bare Ru(0001) slab, C atom (bonded to 2 H and 2 C; one of 2 alike) of intact adsorbed butanal, coverage 0.99 × 10¹⁴ cm⁻² by r2SCAN ΔSCF on r2SCAN+rVV10 geometries (remark: its lab check passed, but had no case like this) -> C 1s XPS peak position on a Fermi-referenced binding-energy scale calibrated with one measured line 284.70 eV
dried a-SiO2 with strained, exposed Si atoms and 1.4 free OH groups per nm², C atom (in C2H5; bonded to 2 H and C, and to Si of the surface) of reacted AlEt3 (split into C4H10Al (on O) and C2H5 (on Si)), coverage 0.69 × 10¹⁴ cm⁻² by r2SCAN ΔSCF on r2SCAN+rVV10 geometries (remark: its lab check passed, but had no case like this; one small patch, and a learned potential made the glass; the surface is metastable, as it has a lower form; other products may be lower) -> C 1s core ionization energy (relative to the vacuum level of the surface with no adsorbate, calibrated using one experimental peak) 290.27 eV
Si(100)(2×1) with 0.5 ML OH and 0.5 ML H paired on each dimer, with OH confined to one side of the row, C atom (in C5H2F6O2; bonded to 2 C and O) of reacted hexafluoroacetylacetone (enol) (inserted into a surface Si-Si bond), coverage 0.85 × 10¹⁴ cm⁻² by r2SCAN ΔSCF on r2SCAN+rVV10 geometries (remark: its lab check passed, but had no case like this; other products may be lower; less sure, as electrons probably drifted into a level that the hole pulls down) -> C 1s core ionization energy (relative to the vacuum level of the surface with no adsorbate, calibrated using one experimental peak) 291.30 eV
hydroxylated (-111) surface of monoclinic HfO2 with 2.3 terminal and 2.3 bridging OH groups per nm², C atom (in C2H7N, which has no bond to the surface; bonded to 3 H and N; one of 2 alike) of reacted Hf(NMe2)4 (split into C6H18HfN3 (on Hf and O) and C2H7N (with H from the slab, with no bond to the surface)), coverage 0.76 × 10¹⁴ cm⁻² by r2SCAN ΔSCF on r2SCAN+rVV10 geometries (remark: its lab check passed, but had no case like this; other products may be lower) -> C 1s core ionization energy (relative to the vacuum level of the surface with no adsorbate, calibrated using one experimental peak) 290.78 eV
amorphous Al2O3 with 7.2 F atoms/nm², C atom (bonded to 3 H and C) of intact adsorbed EtSH, coverage 0.90 × 10¹⁴ cm⁻² by PBEsol ΔSCF on r2SCAN+rVV10 geometries (remark: its lab check passed, but had no case like this; one small patch, and a learned potential made the glass; the surface is metastable, as it has a lower form; a bond of the surface opens) -> C 1s core ionization energy (relative to the vacuum level of the surface with no adsorbate, calibrated using one experimental peak) 291.21 eV
(0001) surface of β-Si3N4 with NH2 and NH coverages of 6.0 and 6.0 nm⁻², C atom (in C10H14IrO4; bonded to O and 2 C; one of 4 alike) of the adsorbed product of the step N-H* + Ir(acac)3 → N-Ir(acac)2* + Hacac, coverage 0.67 × 10¹⁴ cm⁻² by r2SCAN ΔSCF on r2SCAN+rVV10 geometries (remark: its lab check passed, but had no case like this; the product may have lower forms; less sure, as electrons probably drifted into a level that the hole pulls down) -> C 1s core ionization energy (relative to the vacuum level of the surface with no adsorbate, calibrated using one experimental peak) 290.61 eV
pristine monoclinic ZrO2(-111), C atom (in C4F4; bonded to 2 F and C, and to O of the surface) of reacted hexafluorobutadiene (split into C4F4 (on O and Zr) and 2 × F (on Zr)), coverage 0.75 × 10¹⁴ cm⁻² by PBEsol ΔSCF on r2SCAN+rVV10 geometries (remark: its lab check passed, but had no case like this; other products may be lower) -> C 1s core ionization energy (relative to the vacuum level of the surface with no adsorbate, calibrated using one experimental peak) 295.88 eV
bare Mo(110) slab, C atom (bonded to H, C and S, and to Mo of the surface) of intact adsorbed thiophene, coverage 0.89 × 10¹⁴ cm⁻² by PBEsol ΔSCF on r2SCAN+rVV10 geometries (remark: its lab check passed, but had no case like this; at best metastable, as a reacted form is lower) -> C 1s XPS peak position on a Fermi-referenced binding-energy scale calibrated with one measured line 284.29 eV